Simulation summary

With DD-RSH-CAM, we obtain for Fe at the Hf position in monoclinic hafnium oxide (P2_1/c) (remark: this charge state isn't settled) a r_min(Fe–O), charge state q = -1 of 1.95 Å, an off-center distance of the Fe dopant, charge state -1 of 0.12 Å, a r_min(Fe–O), charge state q = -2 of 2.08 Å and an off-center distance of the Fe dopant, charge state -2 of 0.08 Å. With HSE, we obtain for the Fe interstitial in wurtzite beryllium oxide (remark: the guest may have taken a host atom's site) a r_min(Fe–O), charge state q = +3 of 1.77 Å, a r_min(Fe–O), charge state q = +2 of 1.85 Å and a r_min(Fe–O), charge state q = 0 of 1.91 Å.